SnSi3C2Ge2 (space group #6), neutral Si vacancy (site 3 of 6), calculated in a cell of 32 atoms by LDA -> DOS within ~0.4 eV of EF 0.170 states/eV per atom
V4CP2N (space group #164), S on the N site, 1 out of 4 by TM -> DOS within ~0.4 eV of EF 0.565 states/eV per atom
Au5Cu4Al (space group #123) by optPBE-vdW -> DOS within ~0.4 eV of EF 0.286 states/eV per atom
Ti3TaC (space group #12), O on the C site, 1 out of 6 by vdW-DF2 -> DOS within ~0.4 eV of EF 1.009 states/eV per atom
Sr2LaCoMnO7 (space group #107), neutral Sr vacancy (9-fold site), calculated in a cell of 48 atoms by HSE06 -> DOS within ~0.4 eV of EF 0.012 states/eV per atom, highest spin moment of any atom 2.716 μB
BaCuAlSi2 (space group #119), Sn on the Si site, 1 out of 10 by PBEsol -> DOS within ~0.4 eV of EF 0.275 states/eV per atom
Sr3Nb2O7 (space group I4/mmm) by BEEF-vdW -> DOS within ~0.4 eV of EF 0.239 states/eV per atom
PtNiCu2 (space group #123) by r2SCAN -> DOS within ~0.4 eV of EF 1.136 states/eV per atom, spin polarisation near the Fermi level -27.40 %, highest spin moment of any atom 0.328 μB